tetragonal TeCl₄ [P4₁2₁2] by r2SCAN+rVV10 → magnetic moment per atom 0.00 μ_B/atom
orthorhombic LiHg₂Cd [Cmcm] by DFT (r2SCAN) → magnetic moment per atom 0.00 μ_B/atom
V2O5 [Fdd2] by DFT (r2SCAN) → magnetic moment per atom 0.00 μ_B/atom
tetragonal ThAsPo [P4/nmm] by r2SCAN+rVV10 → magnetic moment per atom 0.00 μ_B/atom
rhombohedral SrPb(BO₃)₂ [R3̄] by DFT (r2SCAN) → magnetic moment per atom 0.00 μ_B/atom
monoclinic K₅As₄ [C2/m] by DFT (r2SCAN) → magnetic moment per atom 0.00 μ_B/atom
orthorhombic NaCa₂AgSb₂ [Pmc2₁] by hybrid DFT (HSE06) → magnetic moment per atom 0.00 μ_B/atom
orthorhombic Ca₂HgBiAs [Cmc2₁] by DFT (r2SCAN) → magnetic moment per atom 0.00 μ_B/atom